r2SCANh run on Ag16Zn8SnSi7O32 [P1] finished: calculated band gap Eg = 1.8 eV
r2SCAN meta-GGA run on GeSiO4 [Cmmm] finished: calculated band gap Eg = 4.1 eV